First-principles data

| Formula | Space group | Method | Density of states at the Fermi level [per eV per atom] |
|---|---|---|---|
| Mg5In | Cmmm | DFT-r2SCAN | 0.39 |